[PBEsol on r2SCAN+rVV10 geometries] a shorted capacitor of polar (Pca21) Hf0.5Zr0.5O2 (001) between Mo(110) electrodes, 8 cation planes thick, ordered alloy, bcc Mo strained to fit the film, abrupt single-domain model, polarization counted from cubic fluorite, with 1/2 N added for each outermost cation at its top interface (remark: not checked against measurements; such voltages were far off in lab checks, mostly with the wrong sign): built-in voltage (ΦBn,top − ΦBn,bottom)/q at D = 0 = -0.01 V
[r2SCAN+rVV10] a shorted capacitor of polar (Pca21) ZrO2 (111) between Ru(0001) electrodes, 6 cation planes thick, hcp Ru strained to fit the film, abrupt single-domain model, polarization counted from cubic fluorite, with 1/2 F added for each outermost cation at its top interface (remark: not checked against measurements; rough, as the potential in the film isn't linear; such voltages were far off in lab checks, mostly with the wrong sign): built-in voltage (ΦBn,top − ΦBn,bottom)/q at D = 0 = -0.02 V